{"compound": "Be4Te3Se", "space_group": "P-4m2", "system": "at 300 K", "method": "r²SCAN", "lattice thermal conductivity κ_L of an individual 100 nm crystallite along the a axis [W/m·K]": 19, "κ_L along b in a single 100 nm grain [W/m·K]": 19, "c-axis κ_ph within one 100 nm crystallite [W/m·K]": 11}
{"compound": "Co(SO4)F", "space_group": "P-1", "system": "at 300 K", "method": "r2SCAN+U", "lattice thermal conductivity κ_L of an individual 100 nm crystallite along the a axis [W/m·K]": 2.6, "κ_L along b in a single 100 nm grain [W/m·K]": 2.7, "c-axis κ_ph within one 100 nm crystallite [W/m·K]": 3.2}
{"compound": "Gd2VO4(AsO4)", "space_group": "I-4m2", "system": "at 300 K", "method": "r²SCAN", "lattice thermal conductivity κ_L of an individual 100 nm crystallite along the a axis [W/m·K]": 5.0, "κ_L along b in a single 100 nm grain [W/m·K]": 5.0, "c-axis κ_ph within one 100 nm crystallite [W/m·K]": 6.1}
{"compound": "LaYbS3", "space_group": "Pnma", "system": "at 300 K", "method": "r²SCAN", "lattice thermal conductivity κ_L of an individual 100 nm crystallite along the a axis [W/m·K]": 1.4, "κ_L along b in a single 100 nm grain [W/m·K]": 1.1, "c-axis κ_ph within one 100 nm crystallite [W/m·K]": 1.1}
{"compound": "La2MgPtO6", "space_group": "R-3", "system": "at 300 K", "method": "r²SCAN", "lattice thermal conductivity κ_L of an individual 100 nm crystallite along the a axis [W/m·K]": 1.6, "κ_L along b in a single 100 nm grain [W/m·K]": 1.6, "c-axis κ_ph within one 100 nm crystallite [W/m·K]": 1.8}
{"compound": "MgGaON", "space_group": "Pca21", "system": "at 600 K", "method": "r²SCAN", "lattice thermal conductivity κ_L of an individual 100 nm crystallite along the a axis [W/m·K]": 13, "κ_L along b in a single 100 nm grain [W/m·K]": 10, "c-axis κ_ph within one 100 nm crystallite [W/m·K]": 18}
{"compound": "TmOI", "space_group": "P4/nmm", "system": "at 300 K", "method": "r2SCAN+rVV10", "lattice thermal conductivity κ_L of an individual 100 nm crystallite along the a axis [W/m·K]": 6.5, "κ_L along b in a single 100 nm grain [W/m·K]": 6.5, "c-axis κ_ph within one 100 nm crystallite [W/m·K]": 0.38}
{"compound": "MgPd2PtO6", "space_group": "Cmmm", "system": "at 300 K", "method": "r²SCAN", "lattice thermal conductivity κ_L of an individual 100 nm crystallite along the a axis [W/m·K]": 11, "κ_L along b in a single 100 nm grain [W/m·K]": 10, "c-axis κ_ph within one 100 nm crystallite [W/m·K]": 15}
{"compound": "ZnCoSi2O6", "space_group": "C2/c", "system": "at 600 K", "method": "r2SCAN+U", "lattice thermal conductivity κ_L of an individual 100 nm crystallite along the a axis [W/m·K]": 2.1, "κ_L along b in a single 100 nm grain [W/m·K]": 1.9, "c-axis κ_ph within one 100 nm crystallite [W/m·K]": 4.1}
{"compound": "Er2O2(CN2)", "space_group": "P-3m1", "system": "at 600 K", "method": "r²SCAN", "lattice thermal conductivity κ_L of an individual 100 nm crystallite along the a axis [W/m·K]": 3.8, "κ_L along b in a single 100 nm grain [W/m·K]": 3.8, "c-axis κ_ph within one 100 nm crystallite [W/m·K]": 2.5}
{"compound": "Yb(OH)2Cl", "space_group": "P21/m", "system": "at 300 K", "method": "r2SCAN+rVV10", "lattice thermal conductivity κ_L of an individual 100 nm crystallite along the a axis [W/m·K]": 3.4, "κ_L along b in a single 100 nm grain [W/m·K]": 5.8, "c-axis κ_ph within one 100 nm crystallite [W/m·K]": 1.9}
{"compound": "monoclinic SiP2O7", "space_group": "P21/c", "system": "at 300 K", "method": "r²SCAN", "lattice thermal conductivity κ_L of an individual 100 nm crystallite along the a axis [W/m·K]": 7.2, "κ_L along b in a single 100 nm grain [W/m·K]": 4.7, "c-axis κ_ph within one 100 nm crystallite [W/m·K]": 5.1}
{"compound": "Y2SiO4(CO3)", "space_group": "P-1", "system": "at 600 K", "method": "r²SCAN", "lattice thermal conductivity κ_L of an individual 100 nm crystallite along the a axis [W/m·K]": 2.4, "κ_L along b in a single 100 nm grain [W/m·K]": 2.1, "c-axis κ_ph within one 100 nm crystallite [W/m·K]": 1.9}
{"compound": "GaAlS3", "space_group": "Cmc21", "system": "at 600 K", "method": "r2SCAN+rVV10", "lattice thermal conductivity κ_L of an individual 100 nm crystallite along the a axis [W/m·K]": 4.5, "κ_L along b in a single 100 nm grain [W/m·K]": 0.52, "c-axis κ_ph within one 100 nm crystallite [W/m·K]": 4.0}
{"compound": "AgV2O6", "space_group": "P-1", "system": "at 600 K", "method": "r²SCAN", "lattice thermal conductivity κ_L of an individual 100 nm crystallite along the a axis [W/m·K]": 3.6, "κ_L along b in a single 100 nm grain [W/m·K]": 2.6, "c-axis κ_ph within one 100 nm crystallite [W/m·K]": 2.4}
{"compound": "Fe3B7O13Cl", "space_group": "R3c", "system": "at 600 K", "method": "r2SCAN+U", "lattice thermal conductivity κ_L of an individual 100 nm crystallite along the a axis [W/m·K]": 3.7, "κ_L along b in a single 100 nm grain [W/m·K]": 3.7, "c-axis κ_ph within one 100 nm crystallite [W/m·K]": 3.9}
{"compound": "MgTe2O5", "space_group": "Pbcn", "system": "at 600 K", "method": "r²SCAN", "lattice thermal conductivity κ_L of an individual 100 nm crystallite along the a axis [W/m·K]": 1.5, "κ_L along b in a single 100 nm grain [W/m·K]": 1.4, "c-axis κ_ph within one 100 nm crystallite [W/m·K]": 1.4}
{"compound": "Sr3LaMn2W2O12", "space_group": "P1", "system": "at 600 K", "method": "r2SCAN+U", "lattice thermal conductivity κ_L of an individual 100 nm crystallite along the a axis [W/m·K]": 1.5, "κ_L along b in a single 100 nm grain [W/m·K]": 1.4, "c-axis κ_ph within one 100 nm crystallite [W/m·K]": 1.6}
{"compound": "CdC2O4", "space_group": "P21/c", "system": "at 300 K", "method": "r²SCAN", "lattice thermal conductivity κ_L of an individual 100 nm crystallite along the a axis [W/m·K]": 2.2, "κ_L along b in a single 100 nm grain [W/m·K]": 1.7, "c-axis κ_ph within one 100 nm crystallite [W/m·K]": 2.7}
{"compound": "SrV2(P2O7)2", "space_group": "P-1", "system": "at 600 K", "method": "r2SCAN+U", "lattice thermal conductivity κ_L of an individual 100 nm crystallite along the a axis [W/m·K]": 1.8, "κ_L along b in a single 100 nm grain [W/m·K]": 1.8, "c-axis κ_ph within one 100 nm crystallite [W/m·K]": 1.4}
{"compound": "Mg2SiSe4", "space_group": "I-42m", "system": "at 300 K", "method": "r2SCAN+rVV10", "lattice thermal conductivity κ_L of an individual 100 nm crystallite along the a axis [W/m·K]": 2.5, "κ_L along b in a single 100 nm grain [W/m·K]": 2.5, "c-axis κ_ph within one 100 nm crystallite [W/m·K]": 3.4}
{"compound": "NbSe2Cl2", "space_group": "P-1", "system": "at 600 K", "method": "r2SCAN+rVV10", "lattice thermal conductivity κ_L of an individual 100 nm crystallite along the a axis [W/m·K]": 1.9, "κ_L along b in a single 100 nm grain [W/m·K]": 2.6, "c-axis κ_ph within one 100 nm crystallite [W/m·K]": 0.70}
{"compound": "NiGaV3Se8", "space_group": "R3m", "system": "at 600 K", "method": "r²SCAN", "lattice thermal conductivity κ_L of an individual 100 nm crystallite along the a axis [W/m·K]": 1.2, "κ_L along b in a single 100 nm grain [W/m·K]": 1.2, "c-axis κ_ph within one 100 nm crystallite [W/m·K]": 0.74}
{"compound": "Al3O4F", "space_group": "Cc", "system": "at 300 K", "method": "r²SCAN", "lattice thermal conductivity κ_L of an individual 100 nm crystallite along the a axis [W/m·K]": 7.3, "κ_L along b in a single 100 nm grain [W/m·K]": 9.4, "c-axis κ_ph within one 100 nm crystallite [W/m·K]": 9.5}
{"compound": "MgPd3O6", "space_group": "Cmmm", "system": "at 600 K", "method": "r²SCAN", "lattice thermal conductivity κ_L of an individual 100 nm crystallite along the a axis [W/m·K]": 6.9, "κ_L along b in a single 100 nm grain [W/m·K]": 6.1, "c-axis κ_ph within one 100 nm crystallite [W/m·K]": 9.2}
{"compound": "Rb2Li14Pb3O14", "space_group": "Immm", "system": "at 300 K", "method": "r²SCAN", "lattice thermal conductivity κ_L of an individual 100 nm crystallite along the a axis [W/m·K]": 1.9, "κ_L along b in a single 100 nm grain [W/m·K]": 1.8, "c-axis κ_ph within one 100 nm crystallite [W/m·K]": 1.5}
{"compound": "CuScOTe", "space_group": "P4/nmm", "system": "at 300 K", "method": "r²SCAN", "lattice thermal conductivity κ_L of an individual 100 nm crystallite along the a axis [W/m·K]": 2.5, "κ_L along b in a single 100 nm grain [W/m·K]": 2.5, "c-axis κ_ph within one 100 nm crystallite [W/m·K]": 0.63}
{"compound": "Ag2B2SeS3", "space_group": "C2", "system": "at 600 K", "method": "r²SCAN", "lattice thermal conductivity κ_L of an individual 100 nm crystallite along the a axis [W/m·K]": 0.87, "κ_L along b in a single 100 nm grain [W/m·K]": 0.87, "c-axis κ_ph within one 100 nm crystallite [W/m·K]": 0.85}
{"compound": "WMoF6", "space_group": "R-3", "system": "at 600 K", "method": "r2SCAN+U", "lattice thermal conductivity κ_L of an individual 100 nm crystallite along the a axis [W/m·K]": 2.4, "κ_L along b in a single 100 nm grain [W/m·K]": 2.4, "c-axis κ_ph within one 100 nm crystallite [W/m·K]": 3.7}
{"compound": "CuMnTeS", "space_group": "R3m", "system": "at 300 K", "method": "r²SCAN", "remark": "metallic, and in good metals electrons carry most of the heat; the lattice part leaves out scattering by electrons, so may be too high", "lattice thermal conductivity κ_L of an individual 100 nm crystallite along the a axis [W/m·K]": 3.5, "κ_L along b in a single 100 nm grain [W/m·K]": 3.5, "c-axis κ_ph within one 100 nm crystallite [W/m·K]": 2.8}
{"compound": "Mg2BN2Br", "space_group": "C2/c", "system": "at 300 K", "method": "r²SCAN", "lattice thermal conductivity κ_L of an individual 100 nm crystallite along the a axis [W/m·K]": 3.8, "κ_L along b in a single 100 nm grain [W/m·K]": 3.5, "c-axis κ_ph within one 100 nm crystallite [W/m·K]": 3.2}
{"compound": "CaNb4O11", "space_group": "P6322", "system": "at 300 K", "method": "r²SCAN", "lattice thermal conductivity κ_L of an individual 100 nm crystallite along the a axis [W/m·K]": 1.5, "κ_L along b in a single 100 nm grain [W/m·K]": 1.5, "c-axis κ_ph within one 100 nm crystallite [W/m·K]": 2.2}